r2SCAN+rVV10 predicts that D019 MoCo3 (P63/mmc) has a mean density of states in a window of roughly ±0.4 eV centred on EF of 0.710 states/eV per atom, a DOS spin polarization near EF of 1.02 % and a largest local magnetic moment (spin contribution) of 0.825 μB. TASK predicts that a neutral Nb_i center in Nb10Si6C (P-31m) (supercell size: 34 atoms) has a mean density of states in a window of roughly ±0.4 eV centred on EF of 0.431 states/eV per atom. MS-PBEl predicts that a Pt_Ir center (14-fold site) in RuIr2NiAl4 (P4mm) (1 out of 8) has a mean density of states in a window of roughly ±0.4 eV centred on EF of 0.275 states/eV per atom. HSE06 hybrid DFT gives WV3SeTe7 (Cm) a mean density of states in a window of roughly ±0.4 eV centred on EF of 0.170 states/eV per atom, a DOS spin polarization near EF of 18.53 % and a largest local magnetic moment (spin contribution) of 1.471 μB. r2SCAN meta-GGA predicts that an In_Zn center in Ti5PtZn2 (C2/m) (1 out of 8) has a mean density of states in a window of roughly ±0.4 eV centred on EF of 1.090 states/eV per atom. HISS gives a neutral V_Mg center (14-fold site) in Mg4Zn3 (P6/mmm) (supercell size: 42 atoms) a mean density of states in a window of roughly ±0.4 eV centred on EF of 0.286 states/eV per atom. HSE06 hybrid DFT gives Cu3AsS4 (P-43m) a mean density of states in a window of roughly ±0.4 eV centred on EF of 0.143 states/eV per atom. mBEEF predicts that cubic Ti2C has a mean density of states in a window of roughly ±0.4 eV centred on EF of 0.494 states/eV per atom. optB88-vdW gives a Se_Cu center in Ca2CuO3 (Immm) (1 out of 5) a mean density of states in a window of roughly ±0.4 eV centred on EF of 0.118 states/eV per atom. r2SCAN meta-GGA gives an Au_Pt center in Pt2In3 (P-3m1) (1 out of 18) a mean density of states in a window of roughly ±0.4 eV centred on EF of 0.213 states/eV per atom. rev-vdW-DF2 predicts that Ti2TaSi6 (C222) has a mean density of states in a window of roughly ±0.4 eV centred on EF of 0.317 states/eV per atom. r2SCAN meta-GGA gives a neutral N_i center in Rh3Cu5 (R-3m) (supercell size: 32 atoms) a mean density of states in a window of roughly ±0.4 eV centred on EF of 0.756 states/eV per atom. mBEEF gives Ba2GaBi5 (I4mm) a mean density of states in a window of roughly ±0.4 eV centred on EF of 0.496 states/eV per atom. HSE06 hybrid DFT predicts that a S_P center (next to 6 Ru and 3 Ti) in TiRuP (P31m) (1 out of 9) has a mean density of states in a window of roughly ±0.4 eV centred on EF of 0.388 states/eV per atom. r2SCAN+SOC gives gamma′-Cu3Al a mean density of states in a window of roughly ±0.4 eV centred on EF of 0.300 states/eV per atom. r2SCAN+SOC gives Y8GeAs4S3 (R-3m) a mean density of states in a window of roughly ±0.4 eV centred on EF of 0.224 states/eV per atom. AM05 predicts that LaRuCoB2 (I-4m2) has a mean density of states in a window of roughly ±0.4 eV centred on EF of 0.479 states/eV per atom. HSE12 predicts that a Pt_Cu center in Ca3Cu2 (P4/mbm) (1 out of 12) has a mean density of states in a window of roughly ±0.4 eV centred on EF of 0.512 states/eV per atom. DFT (PBEsol) predicts that Magnéli phase Ti8O15 has a mean density of states in a window of roughly ±0.4 eV centred on EF of 0.509 states/eV per atom, a DOS spin polarization near EF of 3.44 % and a largest local magnetic moment (spin contribution) of 0.052 μB. DFT (PBEsol) gives a S_O center (site 4 of 9) in YZr4O9 (P1) (x_S = 11.1%) a mean density of states in a window of roughly ±0.4 eV centred on EF of 0.256 states/eV per atom. DFT-LDA gives a neutral Pt_Bi center in PtBiSb (P213) (supercell size: 24 atoms) a mean density of states in a window of roughly ±0.4 eV centred on EF of 0.337 states/eV per atom. LAK predicts that NiAlS2 (I-42d) (remark: doubtful: the cell's symmetry or starting geometry may have kept it from a lower structure) has a mean density of states in a window of roughly ±0.4 eV centred on EF of 0.306 states/eV per atom, a DOS spin polarization near EF of -99.30 % and a largest local magnetic moment (spin contribution) of 0.922 μB. r2SCAN+D4 predicts that a neutral H interstitial in RbO8 (P4/mmm) (36-atom cell) has a mean density of states in a window of roughly ±0.4 eV centred on EF of 0.457 states/eV per atom. HSE06 hybrid DFT predicts that a neutral V_P center (site 2 of 2) in GaAl6P3As4 (P-1) (supercell size: 28 atoms) has a mean density of states in a window of roughly ±0.4 eV centred on EF of 0.155 states/eV per atom. HSE06 hybrid DFT predicts that an Al_Ge center (next to 1 Ge, 4 Si, 1 V and 4 W) in VW2Ge3Si3 (I4mm) (1 out of 12) has a mean density of states in a window of roughly ±0.4 eV centred on EF of 0.232 states/eV per atom. optB88-vdW gives α-MoB2 a mean density of states in a window of roughly ±0.4 eV centred on EF of 0.516 states/eV per atom. r2SCAN meta-GGA gives a Cd_Ga center in Au3Ag3Ga (P63/m) (1 out of 4) a mean density of states in a window of roughly ±0.4 eV centred on EF of 0.264 states/eV per atom. HSE06 hybrid DFT predicts that BaZnSn2 (C2/c) (remark: doubtful) has a mean density of states in a window of roughly ±0.4 eV centred on EF of 0.234 states/eV per atom. r2SCAN meta-GGA predicts that HfTiV8Si6 (C2) has a mean density of states in a window of roughly ±0.4 eV centred on EF of 0.728 states/eV per atom. TM gives a neutral H_i center in Fe2TlS2 (I4/mmm) (supercell size: 25 atoms) a mean density of states in a window of roughly ±0.4 eV centred on EF of 0.527 states/eV per atom. DFT-LDA predicts that a neutral Sb_i center in half-Heusler MgCuSb (supercell size: 24 atoms) (remark: doubtful: a label or description may not fit the structure that was computed) has a mean density of states in a window of roughly ±0.4 eV centred on EF of 0.248 states/eV per atom. HSE06 hybrid DFT predicts that a Hg_Zn center in Zr4Zn2In5 (P2/m) (x_Hg = 25%) has a mean density of states in a window of roughly ±0.4 eV centred on EF of 0.333 states/eV per atom.